Relaxed structures from a DFT study of the etch step (*Si)2(*SiF)SiF + F(g) → (*Si)(*SiF)SiF2 + *Si• (F• breaking the Si-Si back bond; biaxially strained by -2%) on Si(100)-(2×1), with one F on each dimer atom

They can include metastable forms and reference structures, such as a clean host or a free molecule. Learned potentials proposed many of the starting structures, and made any amorphous part.

A slab (F8H16Si56), relaxed in r2SCAN+rVV10 with the first 32 atoms held:
80
Lattice="10.6541 0 0 0 10.6541 0 0 0 25" pbc="T T F"
H 0.789 0.789 6.004
H 6.115 0.788 6
H 1.874 1.874 6.004
H 7.203 1.876 6
H 3.453 3.453 6.004
H 8.778 3.451 6
H 4.538 4.538 6.004
H 9.866 4.539 6
H 0.788 6.115 6
H 6.117 6.117 6.004
H 1.876 7.203 6
H 7.201 7.201 6.004
H 3.451 8.778 6
H 8.78 8.78 6.004
H 4.539 9.866 6
H 9.865 9.865 6.004
Si 0 0 6.927
Si 5.327 0 6.927
Si 2.663 2.663 6.927
Si 7.99 2.663 6.927
Si 0 5.327 6.927
Si 5.327 5.327 6.927
Si 2.663 7.99 6.927
Si 7.99 7.99 6.927
Si 3.995 1.332 8.286
Si 9.322 1.332 8.286
Si 1.332 3.995 8.286
Si 6.659 3.995 8.286
Si 3.995 6.659 8.286
Si 9.322 6.659 8.286
Si 1.332 9.322 8.286
Si 6.659 9.322 8.286
Si 7.972 0.018 9.665
Si 5.345 2.645 9.665
Si 10.636 2.682 9.665
Si 2.645 5.345 9.665
Si 8.009 5.309 9.665
Si 0.018 7.972 9.665
Si 5.309 8.009 9.665
Si 2.682 10.636 9.665
Si 1.332 1.332 10.981
Si 3.995 3.995 10.981
Si 6.659 6.659 10.981
Si 9.322 9.322 10.981
Si 6.659 1.332 11.102
Si 9.322 3.995 11.102
Si 1.332 6.659 11.102
Si 3.995 9.322 11.102
Si 0 0 12.332
Si 2.663 2.664 12.332
Si 5.327 5.327 12.332
Si 7.99 7.991 12.333
Si 5.327 0 12.508
Si 7.99 2.664 12.508
Si 0 5.327 12.509
Si 2.663 7.991 12.509
Si 9.369 1.286 13.807
Si 3.949 1.378 13.807
Si 1.378 3.949 13.807
Si 6.612 4.042 13.807
Si 4.042 6.612 13.807
Si 9.276 6.705 13.807
Si 6.705 9.276 13.807
Si 1.285 9.369 13.807
Si 2.184 0.479 15.041
Si 0.48 2.184 15.041
Si 4.847 3.143 15.041
Si 3.143 4.847 15.041
Si 7.511 5.807 15.041
Si 5.806 7.511 15.041
Si 10.174 8.47 15.041
Si 8.47 10.175 15.041
F 2.595 0.069 16.533
F 0.069 2.594 16.533
F 5.259 2.731 16.532
F 2.732 5.259 16.533
F 7.922 5.396 16.533
F 5.395 7.922 16.533
F 10.585 8.059 16.533
F 8.059 10.586 16.532

A slab (F9H16Si56), relaxed in r2SCAN+rVV10 with the first 32 atoms held:
81
Lattice="10.6541 0 0 0 10.6541 0 0 0 25" pbc="T T F"
H 0.789 0.789 6.004
H 6.115 0.788 6
H 1.874 1.874 6.004
H 7.203 1.876 6
H 3.453 3.453 6.004
H 8.778 3.451 6
H 4.538 4.538 6.004
H 9.866 4.539 6
H 0.788 6.115 6
H 6.117 6.117 6.004
H 1.876 7.203 6
H 7.201 7.201 6.004
H 3.451 8.778 6
H 8.78 8.78 6.004
H 4.539 9.866 6
H 9.865 9.865 6.004
Si 0 0 6.927
Si 5.327 0 6.927
Si 2.663 2.663 6.927
Si 7.99 2.663 6.927
Si 0 5.327 6.927
Si 5.327 5.327 6.927
Si 2.663 7.99 6.927
Si 7.99 7.99 6.927
Si 3.995 1.332 8.286
Si 9.322 1.332 8.286
Si 1.332 3.995 8.286
Si 6.659 3.995 8.286
Si 3.995 6.659 8.286
Si 9.322 6.659 8.286
Si 1.332 9.322 8.286
Si 6.659 9.322 8.286
Si 7.969 0.018 9.667
Si 5.341 2.643 9.66
Si 10.644 2.68 9.67
Si 2.642 5.348 9.669
Si 8.019 5.305 9.667
Si 0.015 7.971 9.662
Si 5.308 8.01 9.668
Si 2.678 10.642 9.672
Si 1.341 1.346 11.003
Si 3.992 3.99 10.974
Si 6.66 6.653 10.97
Si 9.318 9.317 10.977
Si 6.644 1.326 11.099
Si 9.344 3.999 11.112
Si 1.331 6.672 11.104
Si 3.988 9.319 11.104
Si 5.312 5.331 12.319
Si 7.98 7.987 12.329
Si 0.003 10.642 12.325
Si 2.67 2.69 12.369
Si 5.306 -0.001 12.524
Si 7.986 2.664 12.49
Si 0.017 5.344 12.541
Si 2.672 7.975 12.535
Si 9.342 1.263 13.768
Si 3.95 1.395 13.84
Si 6.624 4.061 13.776
Si 3.984 6.515 13.798
Si 9.269 6.72 13.818
Si 6.662 9.236 13.801
Si 1.292 9.378 13.82
Si 1.422 4 13.859
Si 0.432 2.184 15.036
Si 7.501 5.81 15.047
Si 5.736 7.444 15.046
Si 8.442 10.158 15.043
Si 2.162 0.506 15.072
Si 4.974 3.098 15.098
Si 10.17 8.484 15.054
Si 3.049 4.435 15.572
F 5.585 2.533 16.466
F 10.53 2.579 16.479
F 7.909 5.376 16.531
F 3.016 5.743 16.489
F 5.358 7.906 16.527
F 10.571 8.066 16.545
F 8.031 10.595 16.524
F 2.562 0.078 16.558
F 2.495 3.366 16.666

A slab (F9H16Si56, net moment 1 μB), relaxed in r2SCAN+rVV10 with the first 32 atoms held:
81
Lattice="10.6541 0 0 0 10.6541 0 0 0 25" pbc="T T F"
H 0.789 0.789 6.004
H 6.115 0.788 6
H 1.874 1.874 6.004
H 7.203 1.876 6
H 3.453 3.453 6.004
H 8.778 3.451 6
H 4.538 4.538 6.004
H 9.866 4.539 6
H 0.788 6.115 6
H 6.117 6.117 6.004
H 1.876 7.203 6
H 7.201 7.201 6.004
H 3.451 8.778 6
H 8.78 8.78 6.004
H 4.539 9.866 6
H 9.865 9.865 6.004
Si 0 0 6.927
Si 5.327 0 6.927
Si 2.663 2.663 6.927
Si 7.99 2.663 6.927
Si 0 5.327 6.927
Si 5.327 5.327 6.927
Si 2.663 7.99 6.927
Si 7.99 7.99 6.927
Si 3.995 1.332 8.286
Si 9.322 1.332 8.286
Si 1.332 3.995 8.286
Si 6.659 3.995 8.286
Si 3.995 6.659 8.286
Si 9.322 6.659 8.286
Si 1.332 9.322 8.286
Si 6.659 9.322 8.286
Si 7.973 0.021 9.666
Si 5.35 2.649 9.66
Si 10.637 2.681 9.664
Si 2.644 5.35 9.666
Si 7.995 5.316 9.667
Si 0.021 7.977 9.661
Si 5.31 8.002 9.671
Si 2.688 10.619 9.668
Si 1.337 1.325 10.968
Si 4.009 4.007 10.971
Si 6.643 6.652 11.005
Si 9.331 9.329 10.977
Si 6.662 1.342 11.1
Si 9.314 3.998 11.089
Si 1.329 6.666 11.103
Si 3.99 9.294 11.122
Si 0.007 0.009 12.334
Si 2.677 2.672 12.301
Si 8.001 7.994 12.321
Si 5.306 5.322 12.375
Si 5.324 0.005 12.491
Si 7.997 2.676 12.513
Si 10.637 5.342 12.494
Si 2.652 7.962 12.556
Si 1.375 3.946 13.715
Si 9.4 1.318 13.809
Si 3.932 1.376 13.779
Si 6.619 4.043 13.83
Si 9.268 6.712 13.815
Si 6.728 9.305 13.771
Si 1.277 9.377 13.822
Si 4.009 6.565 13.887
Si 2.182 0.496 15.044
Si 0.519 2.238 15.048
Si 5.816 7.568 15.026
Si 10.163 8.482 15.049
Si 8.478 10.203 15.038
Si 4.934 3.011 15.091
Si 7.498 5.834 15.062
Si 3.659 4.962 15.618
F 2.26 4.893 16.381
F 2.616 0.099 16.532
F 5.502 2.385 16.453
F 0.085 2.651 16.528
F 7.923 5.434 16.55
F 5.433 8.113 16.48
F 10.573 8.075 16.541
F 8.048 10.607 16.523
F 4.632 5.503 16.779
